[DFT-PBEsol] LiYCu4 (F-43m), ε_[110] = -1.5%, uniaxial: cell volume per atom = 14.6 Å^3/atom
[DFT-PBEsol] GeYInSe4 (I-4m2), in the GeBiInSe4 lattice: calculated bandgap = 0.00 eV
[rSCAN] LaMn2Ge2 (I4/mmm): magnetic moment per atom = 1.30 μB per atom; vs experimental value: saturation moment per atom 0.6 μB (ThCr2Si2 type, powder, 4.2 K, at 20 kOe, Faraday method)
[DFT-PBEsol] alpha-Ti2O3, ε_biax = +3% in the (0001) plane: out-of-plane strain ε⊥ for the (0001) orientation = -3.142 %